Simulation summary

## InGaZnO4 quenched into the amorphous state at 270 K ps⁻¹, O atom (bonded to 2 In and 1 Ga at 2.01 to 2.23 Å), pristine, quenched model 6
HSE06 on r2SCAN geometries results
remark: such values missed their lab check; a learned potential made the glass
¹⁷O quadrupolar coupling constant C_Q: 1.70 MHz